Computed values

[PBEsol ΔSCF on r²SCAN+rVV10 geometries] aminated monoclinic HfO₂(001) (bridging NH₂: 3.8 nm⁻², bridging OH: 3.8 nm⁻²), surface Hf atom (bonded to 5 O and N, and to O of the adsorbate; 1.1 Å below the adsorbate-free surface's top heavy atom) beside intact adsorbed hexafluoroacetylacetone (enol), surface coverage 0.95 nm⁻² (remark: its lab check passed, but had no case like this; the surface is metastable, as it has a lower form; at best metastable, as a reacted form is lower; a bond of the surface opens; less sure for a transition metal in a compound): core-level Hf 4f7/2 binding-energy shift (relative to the substrate's own line) = -0.11 eV